formula	functional	remark	result
P63/mmc BN(0001) on Im-3m W(111)	r2SCAN+rVV10	an idealized interface; this method failed its lab check	reciprocal of the relaxed-ion interface capacitance per unit area -7.2 m²/F; additional equivalent oxide thickness (EOT) including ionic relaxation -2.5 Å
Pb(001) coating on Pt-terminated PtCoO2(0001)	r2SCAN+rVV10	-	interfacial separation 2.22 Å
P63/mmc Os(0001) on Pm-3n Nb3Sn(111)	r2SCAN+rVV10	-	ideal work of separation (W_sep) 4.82 J/m^2; shortest interatomic distance across the interface 2.51 Å; CPD 1.61 eV
Al(111) on B-ended AlB2(10−14) (aluminium diboride structure)	r2SCAN+rVV10	-	separation work 2.11 J/m^2; min(W_sep, 2γ_metal) 2.06 J/m^2; angle of contact 0 °; interfacial separation 1.58 Å
Eu on top of ZnO(0001)	r2SCAN with HSE06 band edges	this method failed its lab check	n-type barrier height -0.53 eV; p-type barrier height 3.03 eV
amorphous Ta0.9Er0.1O2.4 on GaN	r2SCAN with hybrid band edges	a learned potential made the glass; 4f levels left out	ΔEv (GaN relative to Ta0.9Er0.1O2.4) 1.06 eV
crystalline MoAlN2/a-ZrO2 interface	r2SCAN	a learned potential made the glass; this method failed its lab check	effective work function of the metal on the dielectric 3.579 eV
Re(10-10)/single-layer ZrSe3 contact	r2SCAN+rVV10 with HSE06 band edges	the sheet didn't stay whole; this method failed a lab check: a barrier's change between two contacts, against spectra	n-type barrier height 0.085 eV; p-type barrier height 1.139 eV
AlAsSb (Sb fraction 0.3125)/InAlP (In fraction 0.8125) heterojunction, pseudomorphic on InP(001)	HSE06 with spin–orbit coupling	-	ΔEc (In0.8125Al0.1875P relative to AlAs0.6875Sb0.3125) -0.258 eV; ΔEv (AlAs0.6875Sb0.3125 relative to In0.8125Al0.1875P) 0.411 eV; calculated band gap of AlAs0.6875Sb0.3125 1.523 eV; calculated band gap of In0.8125Al0.1875P 1.676 eV
Ca3WO6(001) [P2_1/c]/CuCl(110) [F-43m]	r2SCAN+rVV10 with HSE06 band edges	-	ΔEv (Ca3WO6 relative to CuCl) -1.38 eV; ΔEc (Ca3WO6 relative to CuCl) 0.87 eV
InAlAs (In fraction 0.625)/GaSb heterojunction, pseudomorphic on GaSb(001)	HSE06 with spin–orbit coupling	-	ΔEc (GaSb relative to In0.625Al0.375As) 0.419 eV; ΔEv (In0.625Al0.375As relative to GaSb) -0.628 eV; calculated band gap of In0.625Al0.375As 0.798 eV; calculated band gap of GaSb 0.589 eV
CaMoO4(001) [I4_1/a]/GeAsSe(001) [Pnna]	r2SCAN+rVV10 with HSE06 band edges	-	ΔEv (CaMoO4 relative to GeAsSe) -2.25 eV; ΔEc (CaMoO4 relative to GeAsSe) 0.29 eV
P63/mmc CuScO2(10-10) on P63/mmc BN(0001)	r2SCAN+rVV10	-	ideal work of separation (W_sep) 0.32 J/m^2; shortest interatomic distance across the interface 2.98 Å; interfacial dipole shift 0.24 eV
NbAu2 on Ge(001)	r2SCAN	-	interfacial energy 0.99 J/m^2
MoTe2(0001) [P6_3/mmc] with a CrB4(001) [Pnnm] overlayer	r2SCAN+rVV10	this method failed a lab check: work of separation	ideal work of separation (W_sep) 0.82 J/m^2
crystalline HfMoN2 on amorphous Al2O3 with 4.5 O/nm² between them	r2SCAN with HSE06 band edges	a learned potential made the glass; doubtful	p-type barrier height 3.369 eV
a-B0.9Be0.1O1.45/GaN stack	r2SCAN with hybrid band edges	a learned potential made the glass	ΔEv (GaN relative to B0.9Be0.1O1.45) 2.207 eV
ScAl3N4(010) [Cm] [wurtzite (11-20)]/Ag2SO4(001) [Fddd]	r2SCAN+rVV10 with HSE06 band edges	-	ΔEv (ScAl3N4 relative to Ag2SO4) 0.47 eV; ΔEc (ScAl3N4 relative to Ag2SO4) 2.35 eV
ScGe on AlGaN2(10-10)	r2SCAN	-	interfacial energy 0.88 J/m^2
TiGe2 on top of N-terminated diamond(100)	r2SCAN	-	interfacial energy 2.52 J/m^2
Y3Al5O12(110) [Ia-3d]/AlSb(110) [F-43m]	r2SCAN+rVV10 with HSE06 band edges	-	ΔEv (Y3Al5O12 relative to AlSb) -3.82 eV; ΔEc (Y3Al5O12 relative to AlSb) 0.87 eV
Hf5Sn3 on top of AlSb(001)	r2SCAN	-	interfacial energy 0.59 J/m^2
amorphous SiO2 on SiGe	r2SCAN with hybrid band edges	a learned potential made the glass; this method failed its lab check	ΔEc (SiO2 relative to SiGe) 3.876 eV; ΔEv (SiGe relative to SiO2) 5.073 eV
CdSnP2(100) [I-42d]/ZnSnP2(100) [I-42d], coincidence cell 2	HSE06	not checked against measurements	ΔEv (CdSnP2 relative to ZnSnP2) -0.03 eV; ΔEc (CdSnP2 relative to ZnSnP2) -0.55 eV